DFT results

Crystal & System & Method & Remark & Transition level above valence band of Al0.25Ga0.75N (0/-2) [eV] \\
\hline
an N dangling bond (backed by three Ga) with added Cl near the interface of Si3N4 on the polar faces of Al0.25Ga0.75N & 1.0 Å into the Al0.25Ga0.75N from interface 2, the N face, (000-1), of Al0.25Ga0.75N against Si3N4 & HISS & one site in one model; a lower structure may be missing; the passivant also bonds to other atoms; the passivant doesn't stay bonded at the defect; the defect moves or rebonds away from this site; the same calculation in HSE06 missed its lab check & 2.42 \\